wet-etch scission of the Si-Si bond of the boron-doped silicon model cluster Si(OH)3-SiH2BH3⁻ by OH⁻, associative alternative to the lowest reaction path identified, at 1 M etchant with 3 more explicit waters / PBE0-D3(BJ)/SMD//B3LYP-D4 (remark: this method missed its lab check; continuum solvation is poor at so high a charge) / Gibbs free energy of activation ΔG‡ at 25 °C for the greatest climb from the reactants or any previously reached minimum: 89.3 kJ mol⁻¹
beta-N4Si3, H interstitial complexed with a Si vacancy defect, total magnetic moment 1 μB for q = 0 and 0 μB for q = -1 / DFT (r2SCAN) / total mass-weighted distortion ΔQ (0/-1): 0.92 amu^½ Å / largest shift in atomic position between the relaxed 0 and -1 charge states: 0.09 Å
the reaction Al(Me-amd)(CH3)2* → Al(Me-amd)(CH3)* + CH3* on Al-terminated θ-CuAl2(001), Me-amd: N,N'-dimethylacetamidinate / optB88-vdW//rev-vdW-DF2 (remark: the same calculation in rev-vdW-DF2 missed its lab check; the barrier may be far too high, as the top wasn't joined to the reactant; no saddle, as the path falls straight to the products) / barrier along the proposed path, relative to the adsorbed reactant: 0.73 eV / barrier along the proposed path, relative to the gas-phase reactant: -1.19 eV
O vacancy with added H near the amorphous HfO2/amorphous Al2O3 interface, 5.0 Å into the a-Al2O3 from interface 1 / hybrid DFT (HSE06) (remark: one site in one model; shallow levels aren't counted; the passivant doesn't stay bonded at the defect; includes a wider rearrangement of the stack; its depth differs with its charge) / equilibrium trap charge state with E_F at E_v of a-HfO2: 3 e / stable defect charge for the Fermi level at the bottom of the conduction band of amorphous HfO2: -1 e
ZnCl2 (bulk) [Pna21], etch reaction ZnCl2(s) + 2 H2O(g) → Zn(OH)2(g) + 2 HCl(g) / rev-vdW-DF2//r2SCAN+rVV10 (remark: only r2SCAN+rVV10 has a lab check's verdict) / net reaction energy per atom removed: 3.08 eV
bare Mo(110), band of the Si-C stretch of CH3 bonded to Si (one mode per cell) at the reacting site before the step F* + SiMe3* → SiMe3F (earlier: SiMe3F dissociates at its bond to F), 1.1 nm² cell / DFT-PBEsol (remark: not checked against measurements) / per-cell infrared absorption intensity for light polarized normal to the surface: 2.2 km/mol
clean Ge(001) 2×1, reaction AsH2C(CH3)3(g) → AsHC(CH3)3* + H* (dissociative adsorption; AsHC(CH3)3 goes to the Ge atom and H to the Sn atom) at the two atoms of one dimer (bare Ge and bare Sn), surface supercell of 2.56 nm² / rev-vdW-DF2//r2SCAN+rVV10 (remark: not checked against measurements) / binding energy before reaction (negative if bound): -1.07 eV / energy of reaction, from isolated reactants to product: -1.09 eV
Pbcn-ZrO2 containing 3.12 at.% Sc (cation basis) and 1.56 at.% Cl (anion basis), fully relaxed Zr31ScO63Cl supercell, one special quasi-random structure / r2SCAN+rVV10 / effective coordination number (ECN) of Sc: 5.1 / average bond length l_av of Sc: 2.106 Å / effective coordination number (ECN) of Zr: 5.7 / average bond length l_av of Zr: 2.096 Å / effective coordination number (ECN) of Cl: 3.6 / average bond length l_av of Cl: 2.549 Å
bare SnO2(110) in the rutile structure, ordered monolayer of the phosphonic acid C6H7O3P (R-PO(OH)2 → RPO3H* + H*, R = phenyl, H* on a surface anion), 4.66 molecules/nm², 2 per cell / r2SCAN+rVV10 on rev-vdW-DF2 geometries (remark: this kind of calculation missed its lab check; sensitive to the slab's thickness; such changes were mostly too negative; not every molecule is bonded to the surface; protons moved, so the layer isn't quite the equation's product) / surface-dipole contribution to the work function change on coating (vacuum-level step, no band bending): -2.47 eV
clean Ni(111), ordered monolayer of the carboxylic acid C12H24O3 (R-COOH → RCOO* + ½ H2, R = 11-hydroxyundecyl), 3.85 molecules/nm², 1 per cell / BEEF-vdW on rev-vdW-DF2 geometries (remark: this kind of calculation missed its lab check; such changes were mostly too negative) / work function shift ΔΦ on coating: -0.65 eV
Al3Ru2 [I4/mmm, #139], V_Ru–Br complex, Br coordinated by 4 Ru and 5 Al, one Al displaced from its lattice site onto the Ru sublattice / DFT (r2SCAN) / lowest of the three local vibrational mode energies of Br (host atoms fixed): 27 meV / intermediate ħω of the three localized Br modes in a rigid host lattice: 28 meV / ħω_max of the three Br modes (fixed host): 28 meV
amorphous In-Ga-Zn oxide (In:Ga:Zn = 3:1:2), Zn atom (bonded to 5 O; 3.29 Å from the defect) at interstitial H (charge -1; as a hydroxyl; nearest metals In at 2.5 Å, In at 2.6 Å, Zn at 2.6 Å, Zn at 2.7 Å and Zn at 2.7 Å) / DFT (r2SCAN) (remark: not checked against measurements; a learned potential made the glass; metals trap two of the electrons, and in HSE06 such forms are almost never as stable as charge +1; includes a lasting rearrangement of the glass; without the cell's charged background, about 0.2 eV higher per unit of positive charge; with the core hole its sign may differ) / initial-state Zn 1s core-level binding energy shift relative to the Zn average in the defect-free film: -0.52 eV / defect-induced initial-state shift in the Zn 1s binding energy of the same atom: -0.10 eV
indium zinc oxide (amorphous, 2 In per 1 Zn), In atom (bonded to 6 O at 2.12 to 2.40 Å), pristine, quenched model 4 / DFT (r2SCAN) (remark: such values missed their lab check, which had only other elements; a learned potential made the glass) / ¹¹⁵In quadrupole coupling C_Q (eQV_zz/h): -226 MHz / EFG tensor asymmetry: 0.41
gas-phase ligand exchange MoCp2Cl2 + AlH3 → MoHCpCl2 + AlH2Cp / PW6B95-D3(BJ)//ωB97X-D3(BJ) (remark: not checked against measurements) / reaction enthalpy ΔH_r (298 K): 43.9 kJ mol⁻¹
wurtzite GaN [P63mc], Al on Ga's site next to Li on Ga's site, charge -2, atom: Li with 4 N at 2.03 to 2.05 Å, part of the defect / r2SCAN ΔSCF (remark: such values missed their lab check, which had only other elements) / ΔE_B(Li 1s) relative to Li_Ga (q = -2): 0.09 eV / initial-state term of ΔE_B(Li 1s) (reference: Li on the Ga site, defect charge -2): 0.07 eV / core-hole screening contribution to the Li 1s binding-energy shift with respect to substitutional Li_Ga with charge -2: 0.02 eV
gaseous Fe(acac)3, name: tris(acetylacetonato)iron / binary-encounter-Bethe (BEB) theory on Hartree-Fock orbitals with an ωB97M-V threshold (remark: not checked against measurements; its ionization threshold is unsure) / k_ion (Maxwellian electrons, k_BT = 2 eV): 1.4e-15 m³/s / k_ion (Maxwellian electrons, k_BT = 3 eV): 9e-15 m³/s / k_ion (Maxwellian electrons, k_BT = 5 eV): 5.3e-14 m³/s / k_ion (Maxwellian electrons, k_BT = 10 eV): 2.8e-13 m³/s
gallium zinc oxide (amorphous, 2 Ga per 1 Zn), Zn atom (bonded to 3 O and 1 H; to 4 O without the defect; 1.69 Å from the defect) at an O vacancy holding one H (charge +1; as H on metal; the missing O was bonded to 2 Ga and 1 Zn; nearest metals Zn at 1.7 Å, Ga at 1.8 Å, Ga at 3.1 Å, Ga at 3.3 Å and Ga at 3.3 Å) / DFT (r2SCAN) (remark: such values missed their lab check; a learned potential made the glass; the sign means little, as η is near 1) / ⁶⁷Zn quadrupole coupling constant (C_Q): 12.2 MHz / EFG tensor asymmetry: 0.92
formation of SiH3SiH2SiH2* and HF* from Si3H8* and F* on the silicon-terminated HfSi(210) surface (indexed with b < c < a) / RPBE//rev-vdW-DF2 (remark: not checked against measurements; an adsorbate has partly split) / Δ_rE for separately adsorbed species: 1.02 eV
a Si vacancy near the interface of SiO2 on Si0.75Ge0.25(110) strained to Si, 8.7 Å into the Si0.75Ge0.25 from interface 1, at a site bonded to 3 Ge + 1 Si, Fermi level at the VBM of Si0.75Ge0.25, against Si / hybrid DFT (HSE06) (remark: one site in one model; not checked against measurements) / E^f (q = +2): 3.79 eV / E^f (q = 0): 3.29 eV / E^f (q = -1): 3.89 eV / E^f (q = -2): 4.75 eV / E^f (q = -3): 5.96 eV
Co [Fm-3m], Sb on Co's site / DFT-PBEsol / local magnetic moment on the solute atom: -0.1 μB / difference in total spin moment between the defective and perfect supercells, M(defect) − M(perfect): -4.2 μB
Al3N4Y [Cm, #8], Be on the Y site, atomically ordered alloy / hybrid DFT (HSE06) (remark: the host's gap may be too narrow; not checked against measurements) / (+/−) charge transition level above the VBM: 1.54 eV / (+/−) charge transition level below the CBM: 2.19 eV
zircon-type O4SiZr, P on the Si site complexed with Al on the Si site, lowest-energy structure taken separately for each charge / hybrid DFT (HSE06) (remark: the pair may not be bound; not checked against measurements) / minimum principal component of the elastic dipole tensor, charge state -2, Fermi level at the valence band maximum (positive for expansion): 11.5 eV / elastic dipole P_mid (intermediate eigenvalue, positive for outward expansion of the crystal), charge -2, E_F = VBM: 13.7 eV / highest elastic dipole principal value for the defect with charge -2, Fermi level at the top of the valence band (expansion positive): 28.2 eV
the reaction OCHCH2CO* → CHCH2CO* + O* on Ir(100) / harmonic transition-state theory on optB88-vdW//rev-vdW-DF2 (remark: the same calculation in rev-vdW-DF2 missed its lab check on barriers) / decadic logarithm of the forward rate coefficient in s⁻¹ at 200 °C: 6.9 / decadic logarithm of the forward rate coefficient in s⁻¹ at 300 °C: 7.9 / decadic logarithm of the forward rate coefficient in s⁻¹ at 400 °C: 8.7 / log10 of the reverse reaction rate per site in s⁻¹ at unit coverages and 300 °C: 5.1
amorphous In2O3, In atom (bonded to 6 O; 2.76 Å from the defect) at interstitial H (charge -1; as H on metal; nearest metals In at 1.7 Å, In at 2.2 Å, In at 2.6 Å, In at 2.8 Å and In at 2.9 Å) / LAK on r2SCAN geometries (remark: such values missed their lab check, which had only other elements; a learned potential made the glass; usually not the lowest form at this charge) / ¹¹⁵In quadrupole coupling C_Q (eQV_zz/h): 143 MHz
Mo3Al [Pm-3n], Sb migration by the vacancy mechanism, starting from Sb on Mo's site and a vacancy of Mo, whose lowest pair has Sb moved to Al's site / DFT (r2SCAN) (remark: not checked against measurements; an upper bound; activation energies built on it missed their lab check) / E_m (3D): 3.77 eV / highest saddle-point energy for solute jumps, relative to the most stable solute–vacancy pair: 2.03 eV
a shorted capacitor of tetragonal (P4mm) PbZr0.5Ti0.5O3 (001) between TiN(001) electrodes, 16 cation planes thick, ending in (Zr,Ti)O2 below and PbO above, ordered alloy, rock-salt TiN strained to fit the film, abrupt single-domain model, polarized toward the top interface, at the interface that the polarization points toward / r2SCAN+rVV10 (remark: not checked against measurements; the electrode is strained by up to 5.5%) / areal density of contacts between lead in the film and titanium in the electrode: 6.3 per nm² / d_min(Pb_film–Ti_electrode): 2.96 Å / mean separation of film Pb and electrode Ti atoms in contact across the interface: 2.96 Å
cleavage of the Zr–O bond by aqueous F⁻ in the Zr(OH)3-OZr(OH)3 cluster model of ZrO2, +1 explicit H₂O, etchant 1 mol/L, metal coordinates the incoming group first / ωB97M-V/SMD//B3LYP-D4 (remark: this method missed its lab check; the change with temperature is unreliable; the metal has fewer neighbors than in many solids, so may react far more easily than its film; the metal may hold too few waters; with so few waters the barrier may be far off; ωB97M-V's barriers on metals are below measured ones; forms with a further bridge, which can be much lower, were left out) / Gibbs free energy of activation ΔG‡ at 80 °C for the greatest climb from the reactants or any previously reached minimum: 63.1 kJ mol⁻¹ / log10 of the Eyring rate constant per bond (s⁻¹) at 80 °C and 1 M etchant: 3.5
indium gallium oxide (amorphous, 1 In per 1 Ga), Ga atom (with a share of the trapped electrons; neighbours O at 1.89, 1.93 and 1.96 Å; nearest metal In at 2.77 Å; 1.69 Å from the defect) at an O vacancy with one H 3.2 Å away (charge -1; as H on metal; the missing O was bonded to 3 In and 1 Ga; the metals nearest to the vacant site are Ga at 1.7 Å, In at 1.8 Å, In at 2.5 Å, Ga at 3.6 Å and Ga at 3.7 Å) / LAK on r2SCAN geometries (remark: such values missed their lab check; a learned potential made the glass; metals trap two of the electrons, and in HSE06 such forms are almost never as stable as charge +1) / C_Q (e²qQ/h) of ⁷¹Ga: -28.1 MHz / EFG tensor asymmetry: 0.11
α-cristobalite SiO2(101) with 4.9 single silanols per nm², reaction O-SiI3* + NH3 → O-SiI2(NH2)* + HI (co-reactant's ligand exchange; following O-H* + SiI4 → O-SiI3* + HI; the grafted Si is bonded to one O of the surface), 1.63 nm² cell / transition-state theory on RPBE//r2SCAN+rVV10 (remark: r2SCAN+rVV10 missed its lab check on barriers) / decadic logarithm of the rate of passage over the barrier (s⁻¹ per empty site) starting from gas at 1 Torr and 100 °C: -3.6 / decadic logarithm of the rate of passage over the barrier (s⁻¹ per empty site) starting from gas at 1 Torr and 200 °C: -2.2 / decadic logarithm of the rate of passage over the barrier (s⁻¹ per empty site) starting from gas at 1 Torr and 300 °C: -1.3 / decadic logarithm of the rate of passage over the barrier (s⁻¹ per empty site) starting from gas at 1 Torr and 400 °C: -0.6
gaseous ZrCl4(OMe2), name: tetrachloro(dimethyl ether)zirconium / binary-encounter-Bethe (BEB) theory on G0W0 levels//ωB97X-D3(BJ) (remark: not checked against measurements) / total EI cross section (12 eV): 0.259 Å² / total EI cross section (15 eV): 3.44 Å² / total EI cross section (20 eV): 9.45 Å² / total EI cross section (30 eV): 17.7 Å² / total EI cross section (50 eV): 24.3 Å² / total EI cross section (70 eV): 25.5 Å²
polar orthorhombic (Pca21) Hf0.5Zr0.5O2 with Gd on 12.5% of the cation sites and compensating vacancies on 3.12% of the O sites, (001) film at 0% biaxial strain, one quasi-random Hf14Zr14Gd4O62 cell, lowest unconstrained path found for polarization reversal in 32 formula units / HSE06 on r2SCAN+rVV10 geometries (remark: 4f levels left out) / computed band gap (at the transition state): 5.24 eV
amorphous In-Ga oxide (In:Ga = 1:2), In atom (bonded to 5 O; 3.53 Å from the defect) at interstitial H (charge -1; as H on metal; nearest metals Ga at 1.5 Å, Ga at 2.8 Å, Ga at 3.0 Å, Ga at 3.3 Å and In at 3.4 Å) / DFT (r2SCAN) (remark: such values missed their lab check, which had only other elements; a learned potential made the glass; usually not the lowest form at this charge) / ¹¹⁵In quadrupole coupling C_Q (eQV_zz/h): -220 MHz / EFG tensor asymmetry: 0.68